Computed values

According to r2SCAN+rVV10 shifted to the HSE06 gap, BaAg2SiSe2S2 in C2 has a refractive index at 589 nm (nearly perpendicular to the bc plane) of 2.48, a refractive index at 589 nm (at 6° from c) of 2.70 and a refractive index at 589 nm (along b) of 2.70.